{"formula": "an extra O atom in amorphous Ru46W28N26", "case": "in one cell, at the most stable site, with nearby atoms W 2.08, W 2.09, W 2.12, W 2.29 Å away, without zero-point energy", "xc": "PBEsol on rescaled r2SCAN geometries", "remark": "not checked against measurements; a most stable site has a host atom moved to another place, and a lower one may have been missed; a learned potential made the glass", "E_sol (most stable site, per atom, vs. triplet O2 gas) [eV]": -2.00}
{"formula": "additional B atom in a-Ti35Si22N43", "case": "in one cell, at the most stable site, with nearby atoms Si 1.96, Si 1.99, Si 2.01, Si 2.28, Ti 2.45, Ti 2.73, Ti 2.78 Å away, without zero-point energy", "xc": "r²SCAN", "remark": "not checked against measurements; a learned potential made the glass", "dissolution energy at the most stable site, per atom, with α-rhombohedral B as reference [eV]": -0.68}
{"formula": "additional He atom in a-Ti35Si22N43", "case": "averaged over supercells, no ZPE correction", "xc": "RPBE on rescaled r2SCAN geometries", "remark": "not checked against measurements; the glass itself settled at a site, which makes this unsure; a most stable site has a host atom moved to another place, and a lower one may have been missed; a lowest site has an imaginary mode, so a lower one may exist; a learned potential made the glass", "solution energy at the most stable site per atom, from He gas [eV]": 0.56}
{"formula": "additional O atom in a-Ni50Ta50", "case": "one periodic cell, energetically preferred site, d(Ta) = 2.13, 2.21, 2.22, 2.25, 2.25, 2.27 Å, ZPE-uncorrected", "xc": "r²SCAN", "remark": "not checked against measurements; a learned potential made the glass", "E_sol (most stable site, per atom, vs. triplet O2 gas) [eV]": -3.95}